## intermetallic MoPd₂₅Sn₆ (111) (Pm-3m), slab: large
r²SCAN results
H adsorption energy (r2SCAN): -0.68 eV
N adsorption energy (r2SCAN): -1.02 eV
r2SCAN adsorption energy of H relative to that of N: 0.34 eV

## Li₂MgPtTi₂O₈ (P4₃2₁2)
r²SCAN results
formation energy: -2.51 eV/atom

## intermetallic Hf₃Ni₃Pt₉In (P-6m2), point defect V_Hf⁰
r²SCAN results
change in total cell magnetization due to one vacancy: 3.35 Bohr magnetons

## NaSi6N4 (P1)
r²SCAN results
formation energy: -0.80 eV/atom

## BaMn2P2 (I4/mmm)
r²SCAN, with HSE06's ε∞ results
total (electronic + ionic) dielectric constant: 20.3

## Mg₂GeTe₄ (100) (Fd-3m)
r²SCAN+rVV10 results
E_surf: 0.29 J m⁻²

## Zn8Al7GeSiP7S8 (R3m)
r²SCANh results
formation energy: -0.77 eV/atom

## Y₅As₄Te (Immm), point defect V_Te⁰
r²SCAN+rVV10 results
change in total cell magnetization due to one vacancy: 0.00 Bohr magnetons

## yttrium cobalt boride (YCo₄B) (P6/mmm), (10-12) slab
r²SCAN results
vacuum work function: 4.19 eV

## Np₄CN₃ (Pm-3m)
r²SCAN results
largest atomic magnetic moment: 3.10 Bohr magnetons

## Zr₂₀Sb₁₂N₃Te (C2/m), nonmagnetic calculation
r²SCAN results
density ρ: 7.69 g/cc
cohesive energy (E_coh): 5.47 eV/atom
total DOS at the Fermi energy: 0.497 per eV per atom

## intermetallic Fe₃Ga₂ (C2/m)
r²SCAN results
rigidity modulus: 51 GPa
Young's modulus: 137 GPa

## magnesium oxide (Mg₂₆O₂₅) (P4/mmm)
r²SCAN results
V/N: 9.5 Å3/atom

## Cd₃SiAs₂S₂ (P-4m2)
r²SCAN results
density ρ: 4.86 g/cc
decomposition energy ΔE_d (compound minus competing phases): 24 meV atom⁻¹
cohesive energy (E_coh): 2.92 eV/atom

## NaSr₄GaAs₂Te₃ (P2/m)
r²SCAN+rVV10 results
V/N: 31.9 Å3/atom

## PbNi₂Re₂TeO₁₄ (P3)
r²SCAN+U+rVV10 results
density ρ: 6.38 g/cc

## AgBiI₄ (silver tetraiodobismuthate) (P2/c), (110) slab
r²SCAN+D4 results
E_surf: 0.19 J m⁻²

## MoPo₂ (P6₃/mmc)
the single-layer tool (HSE06, on r²SCAN+rVV10's structure) results
HSE06 band gap of the free-standing monolayer: 1.36 eV

## Sn(OH)F (P2₁2₁2₁)
r²SCAN+rVV10 results
density ρ: 4.64 g/cc
decomposition energy ΔE_d (compound minus competing phases): 26 meV atom⁻¹
cohesive energy (E_coh): 4.04 eV/atom

## Cu5As2 (R-3m)
GGA-PBEsol results
formation energy: 0.08 eV/atom

## Ba3TiS5 (I4/mcm)
r²SCAN results
density ρ: 4.10 g/cc
decomposition energy ΔE_d (compound minus competing phases): -6 meV atom⁻¹
cohesive energy (E_coh): 5.04 eV/atom

## La₃BC₂N (010) (Cmcm)
r²SCAN results
vacuum work function: 1.94 eV

## radium zinc telluride (Ra₃ZnTe₄) (Pnma)
r²SCAN+rVV10 results
K_0: 30 GPa

## strontium tantalum oxide (SrTa₄O₁₁) (P6₃22), nonmagnetic calculation
r²SCAN results
density ρ: 7.81 g/cc
cohesive energy (E_coh): 7.28 eV/atom

## ordered Mg₀.₅Zn₀.₅S (Pna2₁), point defect P_S
r²SCAN, against HSE06's band edges results
donor transition level below the conduction band minimum: 3.15 eV
acceptor ionization energy: 1.53 eV
deepest defect energy level (above the VBM or below the CBM, whichever is closer): 1.53 eV
peak position of the acceptor luminescence band: 2.02 eV
classical capture barrier: 2.16 eV

## Ti13Sn8N7 (R-3m)
r²SCAN results
K_0: 121 GPa

## CrSn₃Ge₁₂Te₁₆ (R3m)
r²SCAN results
formation energy: -0.07 eV/atom

## potassium iridium germanide (KIrGe) (P4/nmm)
r²SCAN results
net magnetic moment μ: 0.00 Bohr magnetons per atom

## lanthanum manganese silicide (LaMnSi) (P4/nmm)
HSE results
computed VBM–CBM gap: 0.00 eV

## Zr₃₀In₅BBi₁₈ (P-31m)
r²SCAN results
K_0: 102 GPa

## Zr2MoC3 (C2/m)
r²SCAN results
formation energy: -0.64 eV/atom

## lithium bismuth tungsten oxide (LiBiW₂O₈) (P2/c)
r²SCAN results
density ρ: 7.74 g/cc
decomposition energy ΔE_d (compound minus competing phases): 0 meV atom⁻¹
cohesive energy (E_coh): 5.72 eV/atom